CuMgNiSc (F-43m), (110) facet, film thickness 8.8 Å; HSE06 hybrid DFT; work function 3.60 eV